Calculated properties

HSE06 hybrid DFT run on triclinic CuTa2O6 (copper(II) tantalate) (P-1) (remark: not the ground state) finished: heat of formation = -2.41 eV per atom
DFT (PBEsol) run on monoclinic In3SnBi (P21/m) finished: heat of formation = 0.00 eV per atom
MS-PBEl run on orthorhombic Hf3TaSiGe (Aem2) finished: heat of formation = -0.64 eV per atom
r2SCAN meta-GGA run on hexagonal LuNiPb (P-62m) finished: heat of formation = -0.45 eV per atom
WC run on tetragonal Hf8B5C3 (I4/mmm) (remark: doubtful: it includes the strain energy of another functional's geometry) finished: heat of formation = -0.62 eV per atom
DFT (PBEsol) run on orthorhombic NiRu7Si12 (C222) finished: heat of formation = -0.60 eV per atom
r2SCAN+SOC run on orthorhombic Ga3AlP3As (Pmm2) (remark: doubtful: it includes the strain energy of another functional's geometry) finished: heat of formation = -0.55 eV per atom
rev-vdW-DF2 run on orthorhombic Ta2Ti3WMo10 (Pmmm) (remark: doubtful: it includes the strain energy of another functional's geometry) finished: heat of formation = -0.13 eV per atom
LAK run on monoclinic Al2S3 (aluminum sulfide) (C2/m) (remark: doubtful: it includes the strain energy of another functional's geometry) finished: heat of formation = -1.23 eV per atom; vs lab value: Al2S3 (P61): formation enthalpy -172.9 kcal/mol (298 K, combustion microbomb calorimetry)
DFT (PBEsol) run on orthorhombic Fe2CoNiGe8 (Immm) finished: heat of formation = -0.10 eV per atom
PET-OMAD-S (machine-learned potential) run on Au2Sn2Sb (Cmc21) finished: heat of formation = -0.06 eV per atom
r2SCAN meta-GGA run on monoclinic Mo4ReS9Te (Cm) (remark: doubtful: it includes the strain energy of another functional's geometry) finished: heat of formation = -0.79 eV per atom
SOGGA run on monoclinic Ta2Te3 (P21/m) (remark: doubtful: it includes the strain energy of another functional's geometry) finished: heat of formation = -0.30 eV per atom
MACE-MPA-0 (machine-learned potential) run on cubic PdAsS (P213) finished: heat of formation = -0.36 eV per atom
DFT-LDA run on orthorhombic OsFeP2 (Pmc21) (remark: doubtful: it includes the strain energy of another functional's geometry) finished: heat of formation = -0.56 eV per atom
PET-OMat-S (machine-learned potential) run on tetragonal Zr2AuAg (P4/mmm) finished: heat of formation = -0.27 eV per atom
DFT (PBEsol) run on BeCu2SiTe4 (I-42m) finished: heat of formation = -0.10 eV per atom
BEEF-vdW run on orthorhombic Ba3Al2Ge2 (Immm) (remark: doubtful: it includes the strain energy of another functional's geometry) finished: heat of formation = -0.49 eV per atom
DFT-LDA run on AgHg2TlS4 (I-42m) (remark: doubtful: it includes the strain energy of another functional's geometry) finished: heat of formation = -0.24 eV per atom
r2SCAN+rVV10 run on TaNiSi (R-3m) finished: heat of formation = -0.19 eV per atom
DFT-LDA run on trigonal PdNiIn3 (P-3m1) (remark: doubtful: it includes the strain energy of another functional's geometry) finished: heat of formation = -0.32 eV per atom
rSCAN run on monoclinic ScAg3AsPO8 (Cm) (remark: doubtful: it includes the strain energy of another functional's geometry) finished: heat of formation = -1.72 eV per atom
DFT (PBEsol) run on monoclinic Co2Os2Ga (Cm) finished: heat of formation = 0.06 eV per atom
DFT (PBEsol) run on AuBi (Fddd) finished: heat of formation = -0.03 eV per atom